DFT results

ωB97X-D3(BJ) predicts that gaseous SeH(NH2) (name: amidohydridoselenium) has a stockholder (Hirshfeld) charge on Se of 0.02 e, a Hirshfeld charge of the monatomic H ligand on the Se center of 0.02 e and a Hirshfeld charge on the NH2 ligand of -0.04 e.

ωB97X-D3(BJ) gives gaseous SeMeCl (name: chloro(methyl)selenium) a stockholder (Hirshfeld) charge on Se of 0.09 e, a sum of Hirshfeld atomic charges over the CH3 ligand of 0.03 e and a stockholder (Hirshfeld) charge on Cl of -0.11 e.

ωB97X-D3(BJ) predicts that gaseous SeO2(OH)⁻ (singlet, anion of: hydroxodioxoselenium) has a stockholder (Hirshfeld) charge on Se of 0.32 e, a min. Hirshfeld charge, single terminal O on central Se of -0.54 e, a max. Hirshfeld charge per terminal O on central Se of -0.53 e and a hydroxo ligand Hirshfeld charge q(OH) of -0.26 e.

ωB97X-D3(BJ) gives gaseous SeF2⁺ (doublet, cation of: selenium difluoride) a stockholder (Hirshfeld) charge on Se of 0.99 e, a per-atom F Hirshfeld charge of 0.01 e, a spin population (Hirshfeld) of the selenium atom of 0.79 and a Hirshfeld spin population on each F atom of 0.10.